Computed values

According to r2SCAN+rVV10, for the best-conducting or the mean polarisation, B2 PbTe (remark: above a zero of ε1 at 0.99 eV that is too damped to count) has an E_pl of the lowest plasmon mode (best-conducting or average polarization) of 15.10 eV. According to r2SCAN, for the best-conducting or the mean polarisation, Lu2TlC [P63/mmc] (remark: above a zero of ε1 at 1.31 eV that is too damped to count) has an E_pl of the lowest plasmon mode (best-conducting or average polarization) of 7.48 eV. According to PBEsol, for the best-conducting or the mean polarisation, NbCr2Al [P42/mmc] (wavelength: 633, thickness: 10) has an E_pl of the lowest plasmon mode (best-conducting or average polarization) of 20.13 eV. At the r2SCAN, for the best-conducting or the mean polarisation level, BaPt2Al2 [P4/nmm] (remark: above a zero of ε1 at 3.11 eV that is too damped to count) shows an E_pl of the lowest plasmon mode (best-conducting or average polarization) of 12.18 eV. According to r2SCAN, for the best-conducting or the mean polarisation, KCuTe2 [P4/nmm] has an E_pl of the lowest plasmon mode (best-conducting or average polarization) of 2.74 eV. At the r2SCAN, for the best-conducting or the mean polarisation level, Sr3TlN [Pm-3m] shows an E_pl of the lowest plasmon mode (best-conducting or average polarization) of 6.72 eV. At the r2SCAN, for the best-conducting or the mean polarisation level, MgNiB [Pnma] (remark: above a zero of ε1 at 8.66 eV that is too damped to count) shows an E_pl of the lowest plasmon mode (best-conducting or average polarization) of 18.09 eV. At the r2SCAN, for the best-conducting or the mean polarisation level, NiAs-type ScTe shows an E_pl of the lowest plasmon mode (best-conducting or average polarization) of 1.99 eV.